Relaxed structures from a DFT study of C on O's site next to Ti on Hf's site in HfO2 (Pca21); at a 3-fold site of O

They can include metastable forms, forms that only their symmetry keeps from distorting, and reference structures, such as a clean host or a free molecule. Many lattices were held, and may come from another functional. Learned potentials proposed many of the starting structures, and made any amorphous part.

A supercell with the defect (1 C, 31 Hf, 63 O and 1 Ti atoms, charge +2), relaxed in r2SCAN:
96
Lattice="10.4922 0 0 0 5.0301 10.1176 5.2461 -10.0602 0" pbc="T T T"
Hf 8.046 -6.196 0.017
Hf 10.671 -3.872 0.033
Hf 2.786 -1.158 0.009
Hf 8.053 -1.195 0.017
O 4.018 -4.821 1.246
O 6.642 -0.173 1.243
O 4.024 0.245 1.233
O 6.641 -5.199 1.258
O 11.91 -5.227 1.28
O 9.28 -4.826 1.29
O 1.402 -0.188 1.269
O 9.267 0.202 1.27
O 5.96 -7.883 1.804
O 11.203 -7.876 1.8
O 8.581 -7.167 1.846
O 13.841 -7.196 1.784
O 5.932 -2.845 1.837
O 8.57 -2.162 1.848
O 11.248 -2.858 1.886
O 3.377 -2.127 1.866
Hf 5.127 -1.066 2.402
Hf 5.085 -6.194 2.518
Hf 7.685 -3.863 2.541
Hf 13.011 -3.859 2.488
Hf 10.325 -1.164 2.526
Hf 2.442 1.193 2.514
Hf 7.71 1.194 2.523
Hf 10.341 -6.175 2.553
O 6.508 -5.286 3.791
O 11.741 -5.076 3.819
O 3.887 -4.834 3.779
O 9.079 -4.818 3.823
O 1.203 -0.176 3.79
O 6.441 -0.21 3.784
O 3.876 0.133 3.764
O 9.074 0.184 3.801
O 12.408 -7.872 4.324
O 15.044 -7.193 4.333
O 7.036 -2.826 4.333
O 9.814 -7.182 4.356
O 9.853 -2.176 4.366
O 1.958 2.105 4.385
O 12.877 -2.72 4.515
Ti 2.713 -0.787 5.041
Hf 8.049 -6.231 5.061
Hf 13.306 -6.203 5.065
Hf 5.459 -3.976 5.12
Hf 10.611 -3.883 5.14
Hf 8.051 -1.186 5.056
Hf 5.432 1.175 5.059
Hf 10.633 1.176 5.073
C 3.678 -2.5 5.164
O 11.89 -5.255 6.331
O 6.65 -5.244 6.343
O 9.272 -4.855 6.331
O 6.648 -0.207 6.303
O 11.878 -0.184 6.346
O 3.99 0.211 6.296
O 9.262 0.175 6.327
O 14.515 -4.907 6.362
O 3.338 -2.263 6.583
O 8.58 -2.193 6.849
O 5.935 -2.867 6.882
O 11.201 -2.89 6.904
O 5.936 2.131 6.889
O 0.688 2.155 6.891
O 8.568 2.833 6.869
O 3.316 2.871 6.902
Hf 10.316 -6.233 7.61
Hf 15.562 -6.236 7.631
Hf 7.69 -3.853 7.618
Hf 12.924 -3.936 7.605
Hf 10.322 -1.173 7.592
Hf 5.106 -1.144 7.568
Hf 2.434 1.191 7.615
Hf 7.706 1.155 7.593
O 9.087 -4.838 8.848
O 6.463 -0.209 8.84
O 3.848 0.18 8.827
O 6.457 -5.221 8.867
O 11.716 -5.23 8.852
O 14.323 -4.862 8.872
O 11.71 -0.192 8.868
O 9.094 0.195 8.866
O 4.502 -2.195 9.299
O 7.162 -2.858 9.418
O 12.414 -2.848 9.351
O 9.777 -2.154 9.397
O 1.93 2.161 9.442
O 7.17 2.153 9.412
O 4.548 2.879 9.435
O 9.799 2.856 9.447
Hf 5.402 -3.853 10.111
Hf 10.668 -3.821 10.082
Hf 13.283 -1.169 10.103
Hf 5.425 1.178 10.11

A supercell with the defect (1 C, 31 Hf, 63 O and 1 Ti atoms, charge +2), relaxed in HSE06:
96
Lattice="10.4922 0 0 0 5.0301 10.1176 5.2461 -10.0602 0" pbc="T T T"
Hf 5.4 -8.879 0
Hf 8.046 -6.199 0.025
Hf 10.671 -3.868 0.042
Hf 5.425 -3.846 0.002
Hf 2.784 -1.161 0.016
Hf 8.054 -1.2 0.025
O 6.652 -0.164 1.248
O 4.036 0.236 1.231
O 6.653 -5.187 1.262
O 11.923 -5.216 1.282
O 4.028 -4.829 1.252
O 9.293 -4.837 1.293
O 1.414 -0.176 1.273
O 9.278 0.191 1.274
O 5.969 -7.872 1.794
O 11.213 -7.865 1.786
O 8.591 -7.178 1.833
O 13.851 -7.206 1.771
O 5.943 -2.831 1.822
O 8.582 -2.175 1.836
O 11.261 -2.846 1.875
O 3.391 -2.136 1.856
Hf 5.133 -1.06 2.4
Hf 5.085 -6.199 2.527
Hf 7.685 -3.859 2.548
Hf 13.015 -3.858 2.492
Hf 10.327 -1.166 2.534
Hf 2.441 1.196 2.52
Hf 7.712 1.2 2.53
Hf 10.341 -6.18 2.559
O 6.497 -5.275 3.796
O 11.728 -5.059 3.82
O 3.878 -4.843 3.783
O 9.066 -4.832 3.826
O 1.197 -0.17 3.796
O 6.432 -0.195 3.785
O 3.868 0.122 3.763
O 9.064 0.173 3.804
O 12.399 -7.858 4.311
O 9.804 -7.192 4.345
O 15.035 -7.206 4.321
O 7.025 -2.816 4.322
O 9.844 -2.191 4.354
O 1.947 2.115 4.37
O 12.899 -2.71 4.508
Ti 2.722 -0.793 5.047
Hf 8.046 -6.236 5.068
Hf 13.307 -6.206 5.073
Hf 5.46 -3.972 5.13
Hf 8.049 -1.189 5.064
Hf 5.431 1.179 5.066
Hf 10.635 1.177 5.08
Hf 10.598 -3.888 5.151
C 3.669 -2.498 5.17
O 6.659 -5.231 6.347
O 11.896 -5.247 6.332
O 9.277 -4.87 6.335
O 6.659 -0.197 6.306
O 4.003 0.198 6.298
O 9.271 0.164 6.33
O 14.522 -4.913 6.364
O 11.887 -0.174 6.352
O 3.332 -2.275 6.57
O 8.586 -2.204 6.836
O 5.94 -2.856 6.873
O 11.2 -2.885 6.892
O 5.944 2.141 6.878
O 0.696 2.168 6.879
O 8.575 2.824 6.857
O 3.324 2.856 6.889
Hf 10.312 -6.24 7.617
Hf 15.56 -6.238 7.637
Hf 12.917 -3.935 7.611
Hf 7.687 -3.847 7.628
Hf 10.323 -1.176 7.596
Hf 5.108 -1.143 7.577
Hf 2.432 1.193 7.621
Hf 7.706 1.16 7.599
O 6.449 -0.196 8.843
O 3.834 0.169 8.83
O 6.442 -5.21 8.872
O 11.7 -5.217 8.853
O 9.07 -4.85 8.851
O 14.307 -4.873 8.874
O 11.695 -0.181 8.874
O 9.08 0.184 8.869
O 12.403 -2.836 9.339
O 4.493 -2.205 9.288
O 7.151 -2.846 9.408
O 9.765 -2.166 9.383
O 1.919 2.173 9.43
O 7.16 2.166 9.399
O 9.788 2.844 9.434
O 4.537 2.867 9.423
Hf 10.667 -3.814 10.086
Hf 13.282 -1.173 10.108

A supercell with the defect (1 C, 31 Hf, 63 O and 1 Ti atoms, charge +2), relaxed in PBEsol:
96
Lattice="10.4922 0 0 0 5.0301 10.1176 5.2461 -10.0602 0" pbc="T T T"
Hf 8.047 -6.195 0.016
Hf 10.673 -3.872 0.032
Hf 2.787 -1.157 0.008
Hf 8.054 -1.195 0.017
O 6.641 -0.174 1.248
O 4.022 0.246 1.238
O 6.639 -5.199 1.261
O 11.909 -5.229 1.284
O 4.018 -4.82 1.25
O 9.279 -4.824 1.295
O 1.401 -0.188 1.275
O 9.266 0.203 1.275
O 5.961 -7.884 1.803
O 11.203 -7.877 1.797
O 8.582 -7.166 1.844
O 13.842 -7.196 1.78
O 5.933 -2.845 1.834
O 8.572 -2.161 1.846
O 11.248 -2.859 1.881
O 3.379 -2.126 1.858
Hf 5.125 -1.066 2.406
Hf 5.083 -6.193 2.517
Hf 7.683 -3.864 2.538
Hf 13.012 -3.858 2.486
Hf 10.325 -1.162 2.523
Hf 2.441 1.193 2.514
Hf 7.708 1.194 2.522
Hf 10.341 -6.175 2.552
O 6.511 -5.289 3.793
O 11.742 -5.074 3.825
O 3.886 -4.832 3.783
O 9.079 -4.817 3.828
O 1.207 -0.182 3.798
O 6.445 -0.21 3.789
O 3.878 0.136 3.771
O 9.077 0.187 3.805
O 12.407 -7.872 4.322
O 15.043 -7.19 4.331
O 7.039 -2.827 4.33
O 9.812 -7.18 4.355
O 9.852 -2.176 4.363
O 1.956 2.102 4.384
O 12.892 -2.714 4.501
Ti 2.715 -0.787 5.044
Hf 8.049 -6.23 5.059
Hf 13.307 -6.2 5.062
Hf 5.462 -3.973 5.117
Hf 10.606 -3.886 5.141
Hf 8.054 -1.185 5.054
Hf 5.432 1.174 5.057
Hf 10.635 1.176 5.071
C 3.684 -2.511 5.161
O 11.885 -5.258 6.336
O 6.646 -5.246 6.35
O 9.266 -4.855 6.336
O 6.65 -0.207 6.306
O 3.989 0.212 6.301
O 9.262 0.175 6.332
O 14.509 -4.899 6.368
O 11.878 -0.185 6.35
O 3.331 -2.259 6.562
O 8.581 -2.193 6.846
O 5.933 -2.865 6.878
O 11.201 -2.891 6.901
O 5.936 2.129 6.888
O 0.687 2.154 6.888
O 8.568 2.836 6.865
O 3.316 2.872 6.899
Hf 10.314 -6.234 7.608
Hf 15.56 -6.233 7.628
Hf 7.686 -3.853 7.618
Hf 12.92 -3.938 7.603
Hf 10.321 -1.173 7.591
Hf 5.106 -1.139 7.565
Hf 2.432 1.191 7.612
Hf 7.706 1.156 7.591
O 6.463 -0.21 8.844
O 3.849 0.182 8.831
O 6.456 -5.221 8.873
O 11.716 -5.231 8.857
O 14.322 -4.86 8.877
O 9.087 -4.836 8.853
O 11.71 -0.193 8.872
O 9.095 0.197 8.871
O 12.411 -2.847 9.347
O 4.498 -2.196 9.291
O 7.16 -2.858 9.416
O 9.774 -2.153 9.394
O 1.929 2.161 9.439
O 7.17 2.152 9.409
O 4.547 2.881 9.431
O 9.797 2.857 9.444
Hf 5.402 -3.853 10.11
Hf 10.668 -3.822 10.08
Hf 13.284 -1.168 10.101
Hf 5.425 1.179 10.108

A supercell with the defect (1 C, 31 Hf, 63 O and 1 Ti atoms, charge +2), relaxed in RPBE:
96
Lattice="10.4922 0 0 0 5.0301 10.1176 5.2461 -10.0602 0" pbc="T T T"
Hf 8.047 -6.193 0.009
Hf 10.672 -3.875 0.023
Hf 8.055 -1.191 0.008
O 4.005 -4.812 1.238
O 6.629 -0.189 1.238
O 4.008 0.258 1.233
O 6.626 -5.215 1.251
O 11.894 -5.243 1.276
O 9.265 -4.81 1.284
O 1.388 -0.203 1.263
O 9.252 0.217 1.263
O 5.946 -7.901 1.822
O 11.187 -7.893 1.819
O 13.825 -7.181 1.804
O 8.566 -7.149 1.868
O 5.906 -2.871 1.867
O 11.226 -2.879 1.903
O 3.356 -2.11 1.88
O 8.551 -2.142 1.867
Hf 5.119 -1.075 2.407
Hf 5.085 -6.192 2.509
Hf 10.34 -6.172 2.546
Hf 7.683 -3.866 2.53
Hf 13.008 -3.857 2.479
Hf 10.323 -1.162 2.514
Hf 2.443 1.189 2.507
Hf 7.706 1.189 2.515
O 6.524 -5.299 3.783
O 11.758 -5.093 3.817
O 3.898 -4.818 3.771
O 9.095 -4.797 3.818
O 1.216 -0.191 3.783
O 6.452 -0.231 3.784
O 3.891 0.143 3.766
O 9.089 0.201 3.795
O 12.424 -7.893 4.344
O 7.047 -2.835 4.345
O 9.833 -7.162 4.376
O 15.062 -7.173 4.353
O 9.867 -2.155 4.382
O 1.978 2.084 4.407
O 12.869 -2.727 4.513
Hf 8.055 -1.182 5.046
Ti 2.709 -0.786 5.033
Hf 8.052 -6.226 5.053
Hf 13.305 -6.2 5.054
Hf 5.457 -3.97 5.102
Hf 10.621 -3.877 5.127
Hf 5.432 1.172 5.051
Hf 10.635 1.175 5.063
C 3.683 -2.501 5.153
O 6.635 -5.258 6.336
O 11.877 -5.267 6.327
O 9.26 -4.835 6.324
O 6.637 -0.219 6.298
O 11.868 -0.203 6.34
O 3.977 0.226 6.294
O 9.25 0.191 6.322
O 14.502 -4.891 6.355
O 3.335 -2.245 6.574
O 5.923 -2.88 6.892
O 11.195 -2.901 6.918
O 8.568 -2.174 6.866
O 5.92 2.113 6.911
O 11.165 2.134 6.91
O 3.3 2.894 6.923
O 8.551 2.854 6.89
Hf 10.318 -6.227 7.6
Hf 15.563 -6.232 7.618
Hf 7.69 -3.856 7.606
Hf 12.928 -3.937 7.595
Hf 10.321 -1.171 7.584
Hf 5.106 -1.141 7.557
Hf 2.436 1.189 7.605
Hf 7.706 1.154 7.586
O 11.736 -5.247 8.848
O 9.106 -4.819 8.843
O 6.479 -0.227 8.836
O 3.865 0.194 8.821
O 6.476 -5.236 8.86
O 14.342 -4.845 8.865
O 11.728 -0.207 8.861
O 9.111 0.211 8.861
O 4.512 -2.182 9.309
O 7.178 -2.875 9.434
O 12.429 -2.864 9.365
O 9.794 -2.136 9.417
O 7.189 2.132 9.437
O 1.95 2.14 9.463
O 4.568 2.9 9.455
O 9.818 2.876 9.466
Hf 5.406 -3.857 10.101
Hf 10.669 -3.827 10.075
Hf 13.285 -1.167 10.097
Hf 5.423 1.175 10.1
Hf 2.789 3.875 10.117
